| Compound | Case | Method | Remark | Modification-induced vacuum level shift, measured against the potential deep inside the slab [eV] |
|---|---|---|---|---|
| rutile GeO$_2$ with 1.9 substitutions per nm² (2 Cl for one O) on its originally clean (110) facet | 1.07 nm² cell | rev-vdW-DF2//r2SCAN+rVV10 | sensitive to the slab's thickness | 0.02 |
| Ge(111) terminated with 1 ML H (one per top Ge atom) and carrying an extra 6.4 H/nm² | 1.25 nm² cell | RPBE//r2SCAN+rVV10 | a rebuilt layer, which a real surface needn't reach; r2SCAN+rVV10 missed its lab check on level shifts | 0.01 |